Ca1 Cu6 Ga4 [P-6m2]
functional: r2SCAN
mean Bader basin volume V<sub>Bader</sub> of Ca: 13.6 Å^3
mean Bader basin volume V<sub>Bader</sub> of Cu: 14.4 Å^3
mean Bader basin volume V<sub>Bader</sub> of Ga: 15.9 Å^3